Computed values

At the r2SCAN with HSE06 band edges level, Br substituting for F (Br(F)) in fluorite calcium fluoride (best-case growth conditions for incorporation, μ_Br = -3.53 eV and μ_F = -6.36 eV with the elemental standard states as zero) (remark: an unsure finite-size correction; not checked against measurements) shows a charge-state +2 formation energy (EF at the VB maximum) of -1.81 eV.

According to r2SCAN with HSE06 band edges, Ta substituting for Zr (Ta(Zr)) in HZO (HfZrO4) (space group #4) (chemically ordered alloy, growth conditions giving the lowest formation energy, Δμ(Ta) = -0.09 eV, Δμ(Zr) = -2.66 eV with respect to elemental Ta and Zr) (remark: not checked against measurements) has a charge-state -2 formation energy (EF at the VB maximum) of 10.92 eV and a charge-state -3 formation energy (EF at the VB maximum) of 15.89 eV.

According to r2SCAN with HSE06 band edges, Nb on Si's site in β-Si3N4 (space group P63/m) (in the growth that favours it most, with chemical potentials relative to the elements of -1.63 eV for Nb and -1.6 eV for Si) (remark: an unsure finite-size correction; not checked against measurements) has a charge-state -3 formation energy (EF at the VB maximum) of 17.17 eV.

According to HSE06 hybrid DFT, Pd on Ga's site in Ga3AlP4 (space group P-43m) (an ordered alloy, with the pure elements as reservoirs) (remark: a hybrid suits this metal reservoir poorly; not checked against measurements) has a charge-state -3 formation energy (EF at the VB maximum) of 6.80 eV.

At the r2SCAN+rVV10 with HSE06 band edges level, Ag substituting for Mo (Ag(Mo)) in 2H-molybdenum diselenide (best-case growth conditions for incorporation, μ_Ag = -0.16 eV and μ_Mo = -2.17 eV with the elemental standard states as zero) (remark: not converged with the cell's size; not checked against measurements) shows a charge-state +1 formation energy (EF at the VB maximum) of 3.35 eV.

At the r2SCAN with HSE06 band edges level, Pb substituting for Al (Pb(Al)) in indium aluminum phosphide InAl3P4 (space group #215) (chemically ordered alloy, growth conditions giving the lowest formation energy, Δμ(Pb) = -0.04 eV, Δμ(Al) = -1.44 eV with respect to elemental Pb and Al) (remark: not checked against measurements) shows a charge-state +1 formation energy (EF at the VB maximum) of -0.34 eV and a charge-state -1 formation energy (EF at the VB maximum) of 3.43 eV.

According to HSE06 hybrid DFT, Nb substituting for Sc (Nb(Sc)) in cubic scandium oxide (space group #206) (8a site, 6-fold coordinated by O, average neighbour distance 2.12 Å, with elemental reservoirs) (remark: a hybrid suits this metal reservoir poorly; not checked against measurements) has a charge-state -2 formation energy (EF at the VB maximum) of 14.83 eV.

According to r2SCAN with HSE06 band edges, Na substituting for In (Na(In)) in indium aluminum phosphide InAlP2 (space group #115) (best-case growth conditions for incorporation, μ_Na = -0.73 eV and μ_In = -0.47 eV with the elemental standard states as zero) (remark: not checked against measurements) has a charge-state 0 formation energy (EF at the VB maximum) of 3.11 eV, a charge-state -1 formation energy (EF at the VB maximum) of 3.40 eV, a charge-state -2 formation energy (EF at the VB maximum) of 4.38 eV and a formation energy (EF = Eg/2) of 2.11 eV.

According to r2SCAN+rVV10 with HSE06 band edges + a hydrogenic model with r2SCAN's band mass, Be substituting for Bi (Be(Bi)) in rhombohedral bismuth selenide (best-case growth conditions for incorporation, μ_Be = -1.88 eV and μ_Bi = -1.09 eV with the elemental standard states as zero) (remark: not checked against measurements) has a charge-state 0 formation energy (EF at the VB maximum) of 1.40 eV.

According to r2SCAN+rVV10 with HSE06 band edges, I substituting for S (I(S)) in rock salt lead sulfide (best-case growth conditions for incorporation, μ_I = -1.1 eV and μ_S = -1.34 eV with the elemental standard states as zero) (remark: not checked against measurements) has a charge-state +1 formation energy (EF at the VB maximum) of 0.00 eV and a formation energy (EF = Eg/2) of 0.40 eV.

At the r2SCAN+rVV10 with HSE06 band edges level, interstitial C (C(i)) in rock salt lead selenide (space group #225) (optimal growth conditions for doping, C at 0 eV on a chemical-potential scale where the pure element is 0) (remark: a lower state may be missing; not checked against measurements) shows a charge-state +4 formation energy (EF at the VB maximum) of 4.59 eV, a charge-state +3 formation energy (EF at the VB maximum) of 5.29 eV, a charge-state +2 formation energy (EF at the VB maximum) of 4.65 eV, a charge-state +1 formation energy (EF at the VB maximum) of 4.68 eV, a charge-state 0 formation energy (EF at the VB maximum) of 4.77 eV and a charge-state -1 formation energy (EF at the VB maximum) of 5.33 eV.

According to r2SCAN with HSE06 band edges, Sc substituting for Si (Sc(Si)) in α-quartz silica (space group #154) (best-case growth conditions for incorporation, μ_Sc = -8.22 eV and μ_Si = -6.86 eV with the elemental standard states as zero) (remark: not converged with the cell's size; not checked against measurements) has a charge-state +1 formation energy (EF at the VB maximum) of 2.99 eV.

According to r2SCAN with HSE06 band edges, Ag substituting for Ga (Ag(Ga)) in luzonite-type Ga3AlAs4 (chemically ordered alloy, growth conditions giving the lowest formation energy, Δμ(Ag) = 0 eV, Δμ(Ga) = -0.9 eV with respect to elemental Ag and Ga) (remark: the defect may not keep this charge in a larger cell; not checked against measurements) has a charge-state +2 formation energy (EF at the VB maximum) of 2.67 eV and a charge-state +1 formation energy (EF at the VB maximum) of 2.01 eV.

According to r2SCAN with HSE06 band edges, P substituting for O (P(O)) in α-niobium dioxide (site 16f, 3 × Nb, mean distance 2.04 Å, growth optimized for incorporation, Δμ(P) = -0.87 eV, Δμ(O) = -3.52 eV vs. elemental references) (remark: a lower state may be missing; not checked against measurements) has a charge-state +1 formation energy (EF at the VB maximum) of 2.72 eV, a charge-state -1 formation energy (EF at the VB maximum) of 4.76 eV and a formation energy (EF = Eg/2) of 3.47 eV.

According to r2SCAN with HSE06 band edges + a hydrogenic model with r2SCAN's band mass, interstitial Na in GaAl3P4 (space group P-43m) (an ordered alloy, in the growth that favours it most, with chemical potentials relative to the elements of -0.5 eV for Na) (remark: a lower state may be missing; not checked against measurements) has a charge-state 0 formation energy (EF at the VB maximum) of 2.55 eV.

According to r2SCAN with HSE06 band edges, interstitial Pd (Pd(i)) in hafnon (hafnium silicate) (optimal growth conditions for doping, Pd at 0 eV on a chemical-potential scale where the pure element is 0) (remark: a lower state may be missing; not checked against measurements) has a charge-state -4 formation energy (EF at the VB maximum) of 30.14 eV and a formation energy (EF = Eg/2) of 5.58 eV.

According to r2SCAN with HSE06 band edges + a hydrogenic model with r2SCAN's band mass, interstitial Li (Li(i)) in cubic cadmium sulfide (space group #216) (optimal growth conditions for doping, Li at -1.46 eV on a chemical-potential scale where the pure element is 0) (remark: a lower state may be missing; not checked against measurements) has a charge-state 0 formation energy (EF at the VB maximum) of 0.67 eV.

At the r2SCAN with HSE06 band edges level, Ru substituting for Sn (Ru(Sn)) in zinc orthostannate (Zn2SnO4) (space group #91) (best-case growth conditions for incorporation, μ_Ru = 0 eV and μ_Sn = -2.02 eV with the elemental standard states as zero) (remark: not converged with the cell's size; not checked against measurements) shows a charge-state +2 formation energy (EF at the VB maximum) of -2.23 eV.

At the HSE06 hybrid DFT level, Y substituting for Hf (Y(Hf)) in hafnium oxide (HfO2) (space group #137) (chemical potentials referenced to the elemental phases) (remark: a hybrid suits this metal reservoir poorly; not checked against measurements) shows a charge-state +1 formation energy (EF at the VB maximum) of 0.58 eV.

According to r2SCAN+rVV10 with HSE06 band edges, vanadium substituting for Al in Al4Sb3As (space group #215) (chemically ordered alloy, growth conditions giving the lowest formation energy, Δμ(V) = -0.44 eV, Δμ(Al) = -0.3 eV with respect to elemental V and Al) (remark: not converged with the cell's size; not checked against measurements) has a charge-state +1 formation energy (EF at the VB maximum) of 1.50 eV.

At the r2SCAN with HSE06 band edges + a hydrogenic model with r2SCAN's band mass level, interstitial Pt (Pt(i)) in PZT 50/50 (Pb2ZrTiO6) (space group #160) (optimal growth conditions for doping, Pt at 0 eV on a chemical-potential scale where the pure element is 0) (remark: a lower state may be missing; not checked against measurements) shows a charge-state 0 formation energy (EF at the VB maximum) of 6.50 eV.

At the r2SCAN with HSE06 band edges level, Sb substituting for La (Sb(La)) in bixbyite lanthanum oxide (Wyckoff 8a site with 6 O neighbours, mean distance 2.45 Å, under the most favourable growth conditions, Δμ_Sb = 0 eV and Δμ_La = -4.89 eV relative to the elemental phases) (remark: not checked against measurements) shows a charge-state +2 formation energy (EF at the VB maximum) of -4.02 eV, a charge-state +1 formation energy (EF at the VB maximum) of -0.58 eV, a charge-state 0 formation energy (EF at the VB maximum) of 1.47 eV, a charge-state -1 formation energy (EF at the VB maximum) of 5.66 eV, a charge-state -2 formation energy (EF at the VB maximum) of 9.24 eV and a formation energy (EF = Eg/2) of 0.90 eV.